Calculated properties

Crystal, Space group, Case, Functional, Remark, Result, measured
B2 RuTi, -, -, DFT (PBEsol), -, unit cell dimension a 3.046 Å, a = 3.067 Å (B2)
β-mercury, -, -, DFT (PBEsol), -, unit cell dimension a 3.734 Å; lattice parameter c 3.426 Å, "a = 3.995, c = 2.825 Å (β, tetragonal, 77 K)"
Cr2GaC MAX phase, P63/mmc, "Cu substituting for Cr, 1 in 16", DFT (PBEsol), doubtful, unit cell dimension a 2.840 Å; lattice parameter c 12.40 Å; average distance from the dopant site to its 3 nearest neighbors 2.056 Å; relative variation of the volume per atom 0.744 %, -
IrFeTi₂, "P4/mmm, tetragonal", -, DFT (PBEsol), -, unit cell dimension a 2.982 Å; lattice parameter c 6.109 Å; crystallographic density D_x 10.51 g/cm^3; mean nearest-neighbor separation 2.576 Å; smallest interatomic separation 2.546 Å, -
aluminum diboride, "P-3m1, trigonal", "niobium substituting for aluminum, substituted fraction x = 1/18", r2SCAN meta-GGA, -, unit cell dimension a 2.991 Å; lattice parameter c 3.292 Å; average distance from the dopant site to its 12 nearest neighbors 2.434 Å; relative variation of the volume per atom 0.751 %, -
Sn₅Te₆, "C2/m, monoclinic", "phosphorus substituting for tellurium (site 1 of 2), substituted fraction x = 1/18", r2SCAN meta-GGA, -, unit cell dimension a 7.580 Å; b lattice parameter 13.17 Å; lattice parameter c 7.613 Å; average distance from the dopant site to its 5 nearest neighbors 2.819 Å; relative variation of the volume per atom -1.937 %, -
cubic tin(II) telluride, -, -, r2SCAN meta-GGA, -, unit cell dimension a 6.372 Å, a = 6.298 Å (cubic)
SnSrBaO₄, "Cmcm, orthorhombic", "silver substituting for strontium, substituted fraction x = 1/6", r2SCAN meta-GGA, -, unit cell dimension a 5.797 Å; b lattice parameter 12.98 Å; lattice parameter c 5.801 Å; average distance from the dopant site to its 9 nearest neighbors 2.888 Å; relative variation of the volume per atom -0.481 %, -
Ga8Te3Se5, P3m1, "Sb substituting for Se (site 5 of 5), 6.67% Sb", r2SCAN+D3(BJ), -, unit cell dimension a 3.904 Å; lattice parameter c 32.49 Å; average distance from the dopant site to its 3 nearest neighbors 2.594 Å; relative variation of the volume per atom 0.501 %, -
wurtzite-stannite copper zinc silicon selenide, -, "tellurium substituting for selenium (site 3 of 3), substituted fraction x = 1/16", r2SCAN meta-GGA, -, unit cell dimension a 7.792 Å; b lattice parameter 6.803 Å; lattice parameter c 6.477 Å; average distance from the dopant site to its 4 nearest neighbors 2.550 Å; relative variation of the volume per atom 1.563 %, -
NiCuO₂, "P6₃/mmc, hexagonal", "cobalt substituting for nickel, substituted fraction x = 1/8", r2SCAN meta-GGA, -, unit cell dimension a 2.906 Å; lattice parameter c 11.25 Å; average distance from the dopant site to its 6 nearest neighbors 1.905 Å; relative variation of the volume per atom -0.596 %, -
GaMo₄Te₄S₄, "I-4m2, tetragonal", "selenium substituting for sulfur, substituted fraction x = 1/8", DFT (PBEsol), -, unit cell dimension a 7.443 Å; lattice parameter c 10.53 Å; average distance from the dopant site to its 3 nearest neighbors 2.482 Å; relative variation of the volume per atom 0.191 %, -
4H-silver, "P6₃/mmc, hexagonal", "substitutional copper dopant (site 2 of 2), substituted fraction x = 1/36", r2SCAN meta-GGA, -, unit cell dimension a 2.894 Å; lattice parameter c 9.470 Å; average distance from the dopant site to its 12 nearest neighbors 2.855 Å; relative variation of the volume per atom -0.831 %, -
ordered Hf₀.₇₅Zr₀.₂₅S₀.₅Se₁.₅, "P3m1, trigonal", "bromine substituting for sulfur (site 1 of 2), substituted fraction x = 1/8", r2SCAN+D3(BJ), -, unit cell dimension a 3.732 Å; lattice parameter c 24.57 Å; average distance from the dopant site to its 3 nearest neighbors 2.800 Å; relative variation of the volume per atom 0.330 %, -
PdFr₂Se₂, "Immm, orthorhombic", -, HSE06 hybrid DFT, -, unit cell dimension a 3.891 Å; b lattice parameter 7.987 Å; lattice parameter c 10.98 Å, -
CdPbO3, R-3, -, HSE06 hybrid DFT, -, unit cell dimension a 5.649 Å; lattice parameter c 15.10 Å; crystallographic density D_x 8.776 g/cm^3; mean nearest-neighbor separation 2.154 Å; smallest interatomic separation 2.132 Å, -